Computed values

HSE06+rVV10 on r2SCAN+rVV10 geometries run on lone Na atom on free-standing graphene with a triangular tetravacancy (central C and its three neighbours missing) singly H-terminated at its 6 rim sites (remark: not checked against measurements) finished: barrier to cross the sheet from its landing position = 0.73 eV
HSE06+rVV10 on r2SCAN+rVV10 geometries run on single Bi atom on free-standing graphene with a divacancy whose rim is decorated with one H on each of its 4 atoms (remark: not checked against measurements) finished: barrier to cross the sheet from its landing position = 3.75 eV
rev-vdW-DF2 on r2SCAN+rVV10 geometries run on one Sb atom on free-standing monolayer 1H-MoS2 with two neighbouring empty S columns (remark: not checked against measurements; leaving the opening costs more) finished: barrier to cross the sheet from its landing position = 2.80 eV
r2SCAN+rVV10 run on isolated Hf atom on a suspended pristine 1T-HfSe2 monolayer (remark: not checked against measurements; assumes that the spin changes freely) finished: barrier to cross the sheet from its landing position = 1.68 eV
rev-vdW-DF2 on r2SCAN+rVV10 geometries run on one Y atom on a free-standing 1H-WS2 sheet missing one complete WS_6 trigonal prism (remark: not checked against measurements; the empty opening is metastable; leaving the opening costs more) finished: barrier to cross the sheet from its landing position = 0.38 eV
RPBE on r2SCAN+rVV10 geometries run on one Pt atom on free-standing monolayer 1T-SnS2 with one S vacancy in the upper face (remark: not checked against measurements; from below, a trap on the path costs more to leave) finished: Ea for penetration of the sheet from above, from the landing site = 1.87 eV, energy barrier for penetration through the sheet from below, measured from the landing site = 1.69 eV
HSE06+rVV10 on r2SCAN+rVV10 geometries run on Cr adatom on a free-standing 1T-TiS2 monolayer containing a single top-layer S vacancy (remark: not checked against measurements; assumes that the spin changes freely) finished: Ea for penetration of the sheet from above, from the landing site = 1.62 eV, energy barrier for penetration through the sheet from below, measured from the landing site = 1.90 eV
r2SCAN+rVV10 on rev-vdW-DF2 geometries run on one Ga atom on free-standing monolayer 1H-NbS2 with two S vacancies, one in each face and as close as they can be (remark: not checked against measurements; noisy, as this method makes the sheet falsely magnetic) finished: barrier to cross the sheet from its landing position = 1.45 eV